First-principles data

[ωB97M-V//ωB97X-D3(BJ)] gaseous MnI(CO)3⁻, doublet, anion of: tricarbonyliodomanganese: Eel(quartet) − Eel(doublet) = 0.20 eV
[ωB97M-V//ωB97X-D3(BJ)] gaseous Rh(NH3), name: amminerhodium: Eel(quartet) − Eel(doublet) = 0.62 eV
[PBE0-D3(BJ)//ωB97X-D3(BJ)] gaseous MnMe(CO)3⁻, doublet, anion of: tricarbonyl(methyl)manganese: Eel(quartet) − Eel(doublet) = 0.28 eV
[r²SCAN-D4//ωB97X-D3(BJ)] gaseous MoOBr2⁻, doublet, anion of: dibromooxomolybdenum: Eel(quartet) − Eel(doublet) = 0.07 eV
[PBE0-D3(BJ)//ωB97X-D3(BJ)] gaseous IrOI⁻, doublet, anion of: iodooxoiridium (remark: a ground state's spin is unsure): Eel(quartet) − Eel(doublet) = 0.01 eV
[ωB97M-V//ωB97X-D3(BJ)] gaseous Ru(OH)3, name: trihydroxoruthenium: Eel(quartet) − Eel(doublet) = 0.45 eV
[PBE0-D3(BJ)//ωB97X-D3(BJ)] gaseous FeCpH(CO)⁻, doublet, anion of: carbonyl(cyclopentadienyl)hydridoiron: Eel(quartet) − Eel(doublet) = 0.33 eV
[PBE0-D3(BJ)//ωB97X-D3(BJ)] gaseous IrBr3⁻, doublet, anion of: iridium tribromide (remark: a ground state's spin is unsure): Eel(quartet) − Eel(doublet) = 0.03 eV
[B2GP-PLYP-D3(BJ)//ωB97X-D3(BJ)] gaseous Fe(CO)3(OH2)⁻, doublet, in loosely held pieces, anion of: aquatricarbonyliron (remark: a ground state's spin is unsure; spin-contaminated; an electronic state is unsure): Eel(quartet) − Eel(doublet) = -0.68 eV
[r²SCAN-D4//ωB97X-D3(BJ)] gaseous RuO2⁺, doublet, cation of: ruthenium dioxide: Eel(quartet) − Eel(doublet) = 0.34 eV
[PBE0-D3(BJ)//ωB97X-D3(BJ)] gaseous MoCp(OMe)2, name: (cyclopentadienyl)dimethoxomolybdenum: Eel(quartet) − Eel(doublet) = 0.05 eV
[r²SCAN-D4//ωB97X-D3(BJ)] gaseous RhBr⁻, doublet, anion of: rhodium monobromide: Eel(quartet) − Eel(doublet) = 0.07 eV